## acetic acid adsorbed on hydroxylated tetragonal SrTiO3(001), SrO-ended, with 3.3 OH that bridge two Sr and 3.3 lattice OH per nm², not dissociated, surface concentration 0.83E14 cm-2
r²SCAN+rVV10 results
remark: the real surface's reconstruction is left out; the surface is metastable, as it has a lower form; at best metastable, as a reacted form is lower in r2SCAN+rVV10; a bond of the surface opens
shortest O(adsorbate)-Sr(surface) bond length: 2.48 Å
shortest C(adsorbate)-O(surface) bond length: 1.42 Å
shortest H···O hydrogen-bond distance in O-H···O, adsorbate as donor: 1.94 Å
maximum change in C–O bond length upon adsorption: 0.145 Å
largest Δr(C–C) upon adsorption: 0.037 Å
maximum change in O–H bond length upon adsorption: 0.012 Å